## Rb2ZrCl4Br2 (C2/m), (010) surface, 3.6 Å film
GGA-PBEsol results
ionization potential: 6.83 eV

## D019 MoIr3, point defect Co_Mo, 25% Co
SOGGA11 results
density of states within about 0.4 eV of the Fermi level: 0.810 states/eV per atom
spin polarisation near the Fermi level: -4.40 %
net spin moment of the cell: 3.321 μB
largest spin moment on one atom: 1.984 μB